{"formula": "BaCoTe3", "sg": "P21/c, no. 14", "xc": "DFT-r2SCAN", "remark": "the magnetic order is undecided", "magnetic moment [μB/atom]": 0.20}
{"formula": "HfW2O6", "sg": "P21/c, no. 14", "xc": "DFT-r2SCAN", "density [g/cm³]": 10.39, "energy above competing phases [meV/atom]": 40, "cohesive energy [eV/atom]": 7.00, "states at Fermi level [per eV per atom]": 0.08}